Simulation summary

With PBEsol, we obtain for a neutral Ag-on-Al antisite in LaYAgAl in F-43m (32-atom cell) a density of states within about 0.4 eV of the Fermi level of 0.945 states/eV per atom.